Within r2SCAN on r2SCAN+rVV10 geometries, a surface Ru atom (bonded to 9 Ru, and to O of the adsorbate; level with the adsorbate-free surface's top heavy atom) beside intact adsorbed iPrOH on clean (0001) surface of ruthenium (θ = 0.99 nm⁻²) is found to have a Bader atomic charge q(Ru) in the electronic ground state of 0.11 e and a QTAIM charge of Ru in the presence of the core hole, including the hole's charge of -0.17 e. Within r2SCAN meta-GGA, a divacancy (V2) in diamond cubic elemental silicon (ground-state structure at each charge state q) (remark: the spin is unsure) is found to have a relaxation volume ΔV_rel of the 0 charge state of -26.6 Å3, a lower bound over defect orientations of the formation energy change per unit tensile biaxial strain in the (001) plane, defect charge 0 of 106 meV/%, a maximum dE_f/dε over defect orientations for biaxial tensile strain in the (001) plane, charge state 0 of 398 meV/%, a strain sensitivity of the defect formation energy under [110] uniaxial tensile stress, signed minimum over orientations (q = 0) of 9 meV/% and a rate of change of the formation energy with uniaxial-stress tensile strain along [110], q = 0, highest value over orientations of 364 meV/%. MoOCl4 on Mo(110) was studied in optB88-vdW//rev-vdW-DF2 (remark: the same calculation in rev-vdW-DF2 missed its lab check; some starts fell apart, so it may be short-lived), where its Ead (negative = bound) equals -5.98 eV and its formation energy relative to Mo(s), HCl(g), H2O(g) and H2(g) equals -7.14 eV. crystalline silicon (Fd-3m) with 7.7×10²⁰ cm⁻³ of thallium impurities occupying 1.56% of the lattice sites (regularly spaced neutral dopants, constrained to the pristine r2SCAN cell, no SO coupling) was studied in TASK on r2SCAN geometries (remark: the same calculation in HSE06 missed its lab check; the mass is rough, as the band is strongly mixed), where its hole optical mass equals 0.346 m_e and its unscreened plasma frequency equals 1.76 eV. Within B3LYP-D4/C-PCM with no outer waters, aqueous [Al(HO2)(OH)(H2O)4]⁺ (octahedral, singlet, ligand bound by 1 O, protonated at O; ligand, in any protonation state: peroxide) is found to have an O-H bond distance (most positive H) of 0.972 Å, a zero point energy EZP of 345.7 kJ/mol and a CN of Al of 6. Ca and Hf co-doped wurtzite AlN (16.7% and 16.7% of cation sites, respectively) (fully relaxed, single Al32Ca8Hf8N48 SQS) was studied in r2SCAN+rVV10, where its ECN(N) equals 3.5 and its mean bond length around N equals 1.945 Å. Within r2SCAN+rVV10, the reaction Si-H + H2 → Si-H + H2 of one molecule with one Si-H bond in hydrogenated amorphous silicon, with 10% H (modelled as H12Si108) (at one 1.49 Å bond picked for a low transition state, with the attacked Si bonded to 2 H and 2 Si, and the leaving H to 1 Si) (remark: barely checked against measurements; a learned potential made the glass; other bonds change too; some cells of the glass have a lower form; probably about 0.2 eV too low, to judge by coupled cluster on molecules; the highest of 2 saddles; a higher saddle may lie on the way) is found to have a barrier height ΔE‡ relative to the infinitely separated molecule and glass of 1.89 eV. the gas-phase reaction Al(OiPr)3 + NH3 → Al(NH2)(OiPr)2 + iPrOH was studied in transition-state theory on ωB97M-V//PBE0-D3(BJ) (remark: not checked against measurements; the saddle lies below the separated products; the reactants first form a complex; the barrier from the reactants' complex may be much higher), where its log10(k′/s⁻¹), with k′ the pseudo-first-order rate constant at 100 Pa co-reactant and 200 °C equals 4.8, its log10(k′/s⁻¹), with k′ the pseudo-first-order rate constant at 100 Pa co-reactant and 300 °C equals 5.1 and its log10(k′/s⁻¹), with k′ the pseudo-first-order rate constant at 100 Pa co-reactant and 400 °C equals 4.8. the reaction Al(dmap)* → Al* + dmap* on Cu(111) (dmap: 1-dimethylamino-2-propoxide) was studied in harmonic transition-state theory on RPBE//rev-vdW-DF2 (remark: the saddle has no imaginary mode on a rigid slab; DFT didn't follow the whole path), where its 200 °C forward rate constant, log10(k/s⁻¹) equals -18.7, its 300 °C forward rate constant, log10(k/s⁻¹) equals -13.3, its 400 °C forward rate constant, log10(k/s⁻¹) equals -9.5 and its log10 of the site-normalized backward rate constant in s⁻¹ at unit coverages, 300 °C equals 10.0. an O vacancy in a stack of monoclinic HfO2(001) between Ti3AlC(001) electrodes (4.9 Å from the electrode's outer plane at interface 2, in the monoclinic HfO2, at a site bonded to 3 Hf, 7.5×10¹³ per cm²) was studied in LAK (remark: one site in one model), where its Bader electrons gained by the electrode from the defect equals 0.02. Within harmonic transition-state theory on r2SCAN+rVV10//rev-vdW-DF2, the reaction Ni(CH2CHCH2)(Cp)* → Ni(cyclo[CCHCHCHCH])(CH2CHCH2)* + H* on Al/Ni-terminated NiAl(110) (remark: the same calculation in rev-vdW-DF2 missed its lab check on barriers) is found to have a 200 °C forward rate constant, log10(k/s⁻¹) of 6.1, a 300 °C forward rate constant, log10(k/s⁻¹) of 7.1, a 400 °C forward rate constant, log10(k/s⁻¹) of 7.9, a log10 of the site-normalized backward rate constant in s⁻¹ at unit coverages, 300 °C of -2.3 and a log10 of the reaction probability per gas-surface collision at 300 °C of -4.1. Within rev-vdW-DF2//r2SCAN+rVV10, initially unpassivated aluminum (111) surface with sulfur adsorbed to an areal density of 7.3 atoms/nm² (in-plane supercell area: 0.83 nm2) (remark: a rebuilt layer, which a real surface needn't reach; r2SCAN+rVV10 missed its lab check on level shifts) is found to have a work function of 5.00 eV and a work function shift with respect to the unmodified surface of 0.76 eV.